First-principles data

Within DFT-r2SCAN, the (010) surface of orthorhombic InTi5 in No. 65 (slab thickness = 12.5 Å) is found to have an average DOS within approximately ±0.2 eV of the Fermi level of 1.575 states/eV per atom.